[LDA] CoPtGeSi in Pmn21: mean atomic volume = 13.6 Å^3/atom
[PBE] PbSrRb2Br6 in P21/c: a-axis lattice constant = 11.63 Å, cell parameter along the b axis = 8.093 Å, unit-cell parameter c = 8.489 Å, density = 3.929 g/cc, average nearest-neighbour interatomic distance = 3.140 Å, angle between the a and c axes of the conventional cell = 90.48 °
[PBE] ordered ZnSe0.75Te0.25 in Cm, uniaxial strain ∥ [010]: +3%: strain energy E_s = 4.469 meV/atom, longitudinal stress in uniaxial tension (+) or compression (−) = 1.947 GPa
[PBEsol] Ba2OsGaO6 in Fm-3m (remark: not the ground state): mean atomic volume = 12.6 Å^3/atom
[PET-OMAD-S (machine-learned potential)] BiTiBaNaO6 in F-43m, uniaxial strain ∥ [001]: -2%: mean atomic volume = 13.1 Å^3/atom
[LDA] ordered Ga0.75Al0.25N in P-43m, biaxially strained by +2% in the (110) plane: strain energy E_s = 11.49 meV/atom, mean in-plane stress σ_∥ (positive = tensile) = 8.422 GPa
[PBE] Zn2MgSe3 in Imm2: directional harmonic mean hole mass ⟨1/m_h*⟩⁻¹ = 0.319 m_0
[LDA] Al3Cu2Ir in Fmm2, pressurized to 1.5 GPa: average DOS within approximately ±0.2 eV of the Fermi level = 0.328 states/eV per atom
[PET-MAD-S 1.6 (machine-learned potential)] ordered Si0.5Ge0.5 in P-3m1: arithmetic mean of the Voigt and Reuss shear moduli = 49.30 GPa, Young's modulus E in the Hill approximation = 121.8 GPa, elastic constant C11 = 148.1 GPa, elastic constant C12 = 50.13 GPa, elastic constant C13 = 29.79 GPa, elastic constant C33 = 175.2 GPa
[PBE] HfZr2TiN4 in Pmm2, +1.5% uniaxial strain along [100], other dimensions held: average nearest-neighbour interatomic distance = 2.234 Å, min. Ti–1NN distance = 2.206 Å, longest Ti–neighbour distance in the first coordination sphere = 2.258 Å
[LAK] Zr3Hf3Ge2O16 in C2 (remark: doubtful: it includes the strain energy of another functional's geometry): E_f = -3.39 eV/atom
[PBE] FeGe2 in Fmmm, -1% biaxial strain in the (001) plane: average DOS within approximately ±0.4 eV of the Fermi level = 0.480 states/eV per atom, max. atomic spin moment m_s = 1.250 μ_B [expt.: unstrained FeGe2 (I4/mcm): ordered moment 1 μB (for Fe, 4.2 K, approximate)]
[PBEsol] Cu3Au-type Rh3Hf, pressurized to 20 GPa: a-axis lattice constant = 3.801 Å, density = 14.74 g/cc, average nearest-neighbour interatomic distance = 2.688 Å, min. Rh–1NN distance = 2.688 Å, longest Rh–neighbour distance in the first coordination sphere = 2.688 Å, (V − V_0)/V_0 = -6.623 % [expt.: Rh3Hf (Cu3Au type, Pm-3m) at ambient pressure: a = 3.912 Å]
[LDA] MoS2, sheet, +3.6% biaxial strain in its plane: VBM depth below vacuum = 5.77 eV
[PBE] PbHgS2 in P3m1: density = 6.238 g/cc, average nearest-neighbour interatomic distance = 2.664 Å, a-axis lattice constant = 4.278 Å, unit-cell parameter c = 7.925 Å, mean Pb-site bond distance (CN = 4) = 2.887 Å
[vdW-DF-cx] Ge2Sc2Te5 in P-3m1, P-3m1-ordered, unlike-pair fraction 0%: average DOS within approximately ±0.4 eV of the Fermi level = 0.501 states/eV per atom, ΔE relative to the P-3m1 ordered structure (29% unlike pairs) = 72.06 meV/atom